Within r2SCAN+rVV10//rev-vdW-DF2, the reaction RuO(CH2CHCHCH2)* → RuO* + CH2CHCHCH2* on Ru(0001) (remark: this method puts whole depositions too far uphill) is found to have a reaction energy (each species adsorbed separately) of 0.14 eV.

Within r2SCAN+rVV10//rev-vdW-DF2, the surface reaction SiH<sub>2</sub>CH<sub>2</sub>CHCH<sub>2</sub>* → SiHCH<sub>2</sub>CHCH<sub>2</sub>* + H* on the Si-terminated MnP-type RhSi(011) surface (axes b < a < c) (remark: not checked against measurements) is found to have a reaction energy (each species adsorbed separately) of -0.20 eV.

HCN* → CH* + N* on Rh(111) precovered with 2.0 CN/nm² (in-plane cell area 1.01 nm²) was studied in RPBE//rev-vdW-DF2 (remark: not checked against measurements), where its reaction energy (each species adsorbed separately) equals -0.62 eV.

the reaction Mo(NH)Cl3* → Mo(NH)Cl2* + Cl* on Mo/N-terminated β-Mo2N(001) was studied in RPBE//rev-vdW-DF2 (remark: this method puts whole depositions too far uphill; the program warned about an electronic state), where its reaction energy (each species adsorbed separately) equals 0.20 eV.

Within rev-vdW-DF2, the reaction Mo((CH3)3CN)2(N(CH3)2)2* → Mo((CH3)3CN)(N(CH3)2)2* + (CH3)3CN* on Si-terminated hexagonal MoSi2(10-11) (remark: this method puts whole depositions too far uphill) is found to have a reaction energy (each species adsorbed separately) of -1.47 eV.

Within r2SCAN+rVV10, the reaction AlHMe2 → C2H6Al* + H* (by C-H scission, on the surface's metal atoms; AlHMe2 = hydridodimethylaluminium) on clean TiN(100) surface (A = 1.16 nm² per cell) (remark: not checked against measurements) is found to have a reaction energy (from the separated reactants to the adsorbed products) of -1.52 eV.

scission of surface-bound CH<sub>3</sub>NCCH<sub>2</sub> into surface-bound CH<sub>3</sub>N and CH<sub>2</sub>C on the Al/Ni termination of NiAl(110) was studied in RPBE//rev-vdW-DF2 (remark: not checked against measurements), where its reaction energy (each species adsorbed separately) equals -0.03 eV.

The etch step (*Si)SiF3 + HF(g) → *SiH + SiF4(g) (HF breaking the last Si-Si back bond; once the site has reacted with 2 HF) on Si(110), with one H on each top Si atom (1.25 nm² cell) was studied in HSE06-D3(BJ)//r2SCAN+rVV10 (remark: not checked against measurements; may include the relief of strain in an etched pit), where its reaction energy (from the separated reactants to the separated products) equals -2.37 eV, its reaction energy (from the separated reactants to the adsorbed products, before desorption) equals -2.64 eV and its desorption energy of the gaseous product equals 0.26 eV.

Within rev-vdW-DF2, the reaction Ti(Cp)* → Ti* + (Cp)* on Si/Ti-terminated C54-TiSi2(131) (axes a < b < c) (remark: this method puts whole depositions too far uphill) is found to have a reaction energy (each species adsorbed separately) of 0.65 eV.

Within rev-vdW-DF2, the reaction CN* → C* + N* on Al-terminated γ-TiAl(110) (remark: not checked against measurements) is found to have a reaction energy (each species adsorbed separately) of -1.36 eV.

Within optB88-vdW//rev-vdW-DF2, the reaction HfCl4* + Si* → HfCl3* + SiCl* on Si-terminated HfSi(210) (axes b < c < a) (remark: this method puts whole depositions too far uphill) is found to have a reaction energy (each species adsorbed separately) of 0.49 eV.

SiH<sub>2</sub>Br_ads → SiHBr_ads + H_ads on silicon-terminated Mo<sub>3</sub>Si(110) was studied in optB88-vdW//rev-vdW-DF2 (remark: not checked against measurements), where its reaction energy (each species adsorbed separately) equals 0.21 eV.

the reaction SiH2N(C(CH3)(NCH3))(CH3)* → Me-amd* + SiH2* on Cu(111) (Me-amd: N,N'-dimethylacetamidinate) was studied in optB88-vdW//rev-vdW-DF2 (remark: not checked against measurements), where its reaction energy (each species adsorbed separately) equals 0.68 eV.

The reaction [C5H13O2Si]* + Ru(tmm)(CO)3 → [C5H13O2Si]Ru(tmm)(CO)2* + CO (Ru(tmm)(CO)3 = tricarbonyl(trimethylenemethane)ruthenium) at a full inhibitor layer of trimethoxy(propyl)silane (bound by Si(nPr)(OMe)3 → SiC5H13O2* + CH2O* + ½ H2; 2.0 per nm²) on bare W(110) (1.48 nm² cell) was studied in rev-vdW-DF2//r2SCAN+rVV10 (remark: not checked against measurements), where its reaction energy (from the separated reactants to the adsorbed products) equals 1.15 eV.

scission of chemisorbed Ti(CH<sub>3</sub>NCH<sub>2</sub>) into adsorbed Ti and adsorbed CH<sub>3</sub>NCH<sub>2</sub> on Al-terminated Al<sub>3</sub>Ti(110) was studied in RPBE//rev-vdW-DF2 (remark: this method puts whole depositions too far uphill), where its reaction energy (each species adsorbed separately) equals 1.35 eV.

Within optB88-vdW//rev-vdW-DF2, Al(CH<sub>3</sub>CH(CH<sub>2</sub>)CH<sub>3</sub>)(CH<sub>3</sub>O)* → Al(CH<sub>3</sub>O)* + CH<sub>3</sub>CH(CH<sub>2</sub>)CH<sub>3</sub>* on the Al-terminated Al<sub>3</sub>Ta(110) surface (remark: this method puts whole depositions too far uphill) is found to have a reaction energy (each species adsorbed separately) of 0.87 eV.

BH* dissociation into B* and H* on Cl-covered Mo(110) (8.9 Cl atoms nm⁻²) (in-plane cell area 1.12 nm²) was studied in rev-vdW-DF2 (remark: not checked against measurements; the surface itself rearranges; the layer rearranges into a higher form than its reference, and a lower one may exist; an adsorbed atom has sunk below the surface), where its reaction energy (each species adsorbed separately) equals 0.39 eV.

Within RPBE//rev-vdW-DF2, CH<sub>3</sub>CH<sub>2</sub>CH<sub>3</sub>_ads → CH<sub>3</sub>CH<sub>2</sub>CH<sub>2</sub>_ads + H_ads on silicon-terminated TaSi<sub>2</sub>(10-12) (remark: not checked against measurements) is found to have a reaction energy (each species adsorbed separately) of 0.16 eV.

The reaction O-H* + MoOF4 → O-MoF4(OH)* on wurtzite-structure (B4) CoO(0001) with 5.7 bridging OH per nm², standing in for the native oxide of cobalt (A = 1.40 nm² per cell) was studied in HSE06-D3(BJ)//r2SCAN+rVV10 (remark: not checked against measurements; its electronic state is in doubt; other bonds change too), where its reaction energy (from the separated reactants to the adsorbed products, with the surface annealed) equals -1.43 eV.

The reaction Si-O + NH3 → Si-NH2 + H-O of one molecule with one Si-O bond in amorphous Si<sub>4</sub>O<sub>5</sub>N<sub>2</sub> network (attack on Si bonded to 3 O and 1 N, cleaving one typical 1.62 Å bond to O that bridges 2 Si at 124°) was studied in rev-vdW-DF2 on r2SCAN+rVV10 geometries (remark: the same calculation in r2SCAN+rVV10 missed its lab check on reaction energies; a learned potential made the glass; other bonds change too; the attacked bond doesn't fully break), where its reaction energy (from the free gas and the empty glass, negative if favourable) equals 1.35 eV.

the reaction COH* → OH* + C* on Ni(111) was studied in rev-vdW-DF2 (remark: not checked against measurements), where its reaction energy (each species adsorbed separately) equals 0.39 eV.

The reaction O-H* + O-SiH3* → (O)2SiH2* + H2 (later ligand exchange; following O-H* + SiH3(NiPr2) → O-SiH3* + HNiPr2; the grafted Si is bonded to one O of the surface) on amorphous InGaZnO<sub>4</sub> with a surface OH concentration of 6.9 per nm² (A = 1.16 nm² per surface cell) was studied in r2SCAN+rVV10 (remark: not checked against measurements; may be largely strain; one patch of a glass that a learned potential made), where its reaction energy (to the separated products) equals -0.75 eV, its reaction energy (to the adsorbed products, before desorption) equals -0.83 eV and its desorption energy of the gaseous product equals 0.08 eV.

Within rev-vdW-DF2 on r2SCAN+rVV10 geometries, the reaction Si-C + H2 → Si-H + H-C of one molecule with one Si-C bond in a-SiOC (9 at.% C, H-free, Si<sub>42</sub>C<sub>10</sub>O<sub>64</sub> supercell) (for cleavage of one typical Si–C bond of length 1.89 Å, Si center bound to 2 O and 2 C, departing C bound to 4 Si, angles at C of 84°, 103° and 112° to the bond) (remark: the same calculation in r2SCAN+rVV10 missed its lab check on reaction energies; the glass is a bond-switching model) is found to have a reaction energy (from the free gas and the empty glass, negative if favourable) of 0.73 eV.

Within optB88-vdW//rev-vdW-DF2, the elementary step PtO<sub>2</sub>* + * → PtO* + O* on Pt(111) (remark: this method puts whole depositions too far uphill) is found to have a reaction energy (each species adsorbed separately) of 0.17 eV.

CH<sub>3</sub>NCNCH<sub>3</sub>_ads → CH<sub>3</sub>NCNCH<sub>2</sub>_ads + H_ads on silicon-terminated CoSi<sub>2</sub>(111) was studied in r2SCAN+rVV10//rev-vdW-DF2 (remark: not checked against measurements), where its reaction energy (each species adsorbed separately) equals 0.81 eV.

Within RPBE//rev-vdW-DF2, Si<sub>2</sub>H<sub>6</sub>(ads) → SiH<sub>3</sub>SiH<sub>2</sub>(ads) + H(ads) on TiSi(210) (Si termination, b < c < a setting) (remark: not checked against measurements; an adsorbate has partly split) is found to have a reaction energy (each species adsorbed separately) of -0.22 eV.

The reaction GeH4 → GeH3* + H* on OH-terminated amorphous Al<sub>2</sub>O<sub>3</sub> (7.2 OH nm⁻²) (A = 1.11 nm² per cell) was studied in r2SCAN+rVV10 (remark: not checked against measurements; one patch of a glass that a learned potential made; the slab has a lower form), where its reaction energy (from the separated reactants to the adsorbed products) equals 0.80 eV.

the reaction Ir(CH2CHCHCH2)(Cp)* + H* → Ir(CH2CHCHCH2)* + CpH* on Ir(211) was studied in RPBE//rev-vdW-DF2 (remark: this method puts whole depositions too far uphill), where its reaction energy (each species adsorbed separately) equals -2.01 eV.

The reaction Si-C + HCl → Si-Cl + H-C of one molecule with one Si-C bond in amorphous SiCN:H with a hydrogen content of 39 at.% (simulation cell Si<sub>36</sub>N<sub>22</sub>C<sub>28</sub>H<sub>54</sub>) (at a representative 1.85 Å Si–C bond, attacked Si coordinated by 1 H, 1 N and 2 C, leaving C by 1 H and 3 Si at 106°, 110° and 116° to the bond) was studied in PBE0-D3(BJ) on r2SCAN+rVV10 geometries (remark: the same calculation in r2SCAN+rVV10 missed its lab check on reaction energies; the glass is a bond-switching model), where its reaction energy (from the free gas and the empty glass, negative if favourable) equals 0.81 eV.

Within r2SCAN+rVV10, the ligand transfer O* + COF2 → O-COF* + F*, which hands F to a top In atom (originally bonded to 5 O) on adsorbate-free In<sub>2</sub>O<sub>3</sub>(111) (bixbyite) (surface area of 1.78 nm² per cell) (remark: not checked against measurements; the ligand ends on another atom) is found to have a reaction energy (from the separated reactants to the product, at the best site found) of -2.60 eV.

loss of one Br atom from adsorbed SiBr<sub>3</sub>CH<sub>3</sub> to the surface, forming SiBr<sub>2</sub>CH<sub>3</sub>* and Br*, on Si-terminated WSi<sub>2</sub>(112) in the tetragonal phase was studied in optB88-vdW//rev-vdW-DF2 (remark: not checked against measurements), where its reaction energy (each species adsorbed separately) equals -1.50 eV.

Within r2SCAN+rVV10, the reaction O-H* + Hf(NO3)4 → O-Hf(NO3)3* + HNO3 on amorphous WO<sub>3</sub> surface bearing 4.1 OH groups per square nanometer, a model of the native oxide on W metal (A = 1.46 nm² per cell) (remark: not checked against measurements; one patch of a glass that a learned potential made; the path is probably at a poor site) is found to have a reaction energy (from the separated reactants to the adsorbed products) of -1.25 eV, a reaction energy (from the separated reactants to the separated products) of -0.96 eV and a desorption energy of the gaseous product of 0.28 eV.